DFT results

PbMgSe2(100) slab [C2/m, no. 12], 10.1-Å-thick slab | WC | ionization potential 4.01 eV
AuInTe2 [Pccm], sheet, 4 layers | r²SCAN+rVV10 | ionization potential 5.43 eV
PbAt2 [P6_3mc, no. 186], two-dimensional structure, 1-layer | mBEEF | ionization potential 6.24 eV
InGa3P3As [R3m], (11-20) surface, 5.9 Å film | DFT-r2SCAN | ionization potential 5.51 eV
MoEuO4(001) slab [I4_1/a, no. 88], 8.6-Å-thick slab | DFT-HSE06 | ionization potential 4.47 eV
CaCoTeO5 [C2/c], (110) surface, 10.1 Å film | DFT-r2SCAN | ionization potential 4.70 eV
VLuO3(100) slab [Pnma, no. 62], 8.3-Å-thick slab | HSEsol (remark: doubtful: this k-mesh is coarse for a metal) | ionization potential 4.90 eV
CdHg2SeTe2 [Imm2], (100) surface, 11.3 Å film | DFT-PBEsol | ionization potential 5.03 eV
In5S7 [C2/m], (110) surface, 7.2 Å film | DFT-r2SCAN | ionization potential 5.25 eV
CdMg2S2Se(010) slab [Cmc2_1, no. 36], 3.6-Å-thick slab | DFT-r2SCAN | ionization potential 6.41 eV
MgCa2S3(10-10) slab [P-3m1, no. 164], 10.1-Å-thick slab | DFT-PBEsol | ionization potential 5.12 eV
NaMgCuF6 [P312], (11-20) surface, 7.7 Å film | HISS (remark: doubtful: the run may have ended in a false, metastable or unconverged electronic or spin state) | ionization potential 10.64 eV
ZrBaN2, slab cut parallel to the (100) plane, ≈10 Å thick, Ba → Sr substitution at the outermost Ba sites | DFT-PBEsol | ionization potential 2.90 eV
Ga5NP3As(11-20) slab [R3m, no. 160], 7.5-Å-thick slab | DFT (LDA) | ionization potential 5.44 eV
Hg3MgS3Se(11-20) slab [R3m, no. 160], 6.3-Å-thick slab | DFT-r2SCAN | ionization potential 5.80 eV
Al2B2N3As [Cm], (010) surface, 4.0 Å film | HSE12s+SOC (remark: doubtful: this k-mesh is coarse for a metal) | ionization potential 5.11 eV
In4AlAs2Sb3 [Imm2], (100) surface, 4.4 Å film | DFT-HSE06 | ionization potential 5.14 eV
α-UO3(10-10) slab [P-3m1, no. 164], 13.0-Å-thick slab | N12-SX | ionization potential 8.39 eV
Tl2CO3(001) slab [C2/m, no. 12], 6.4-Å-thick slab | DFT-HSE06 | ionization potential 6.20 eV
NbAuS3 [P2_1/m, no. 11], two-dimensional structure, 1-layer | r²SCAN+D3(BJ) | ionization potential 5.75 eV
InAsO4(110) slab [I4_1/amd, no. 141], 9.7-Å-thick slab | WC | ionization potential 7.71 eV
YAgSe2 [P212121], (001) surface, 6.8 Å film | EV93 | ionization potential 5.90 eV
Mg2CdZnO4 [Cm], (010) surface, 5.0 Å film | DFT-PBEsol | ionization potential 5.65 eV
Sr2Si [Pnma], (110) surface, 4.3 Å film | PBEsol+D3(BJ) | ionization potential 1.19 eV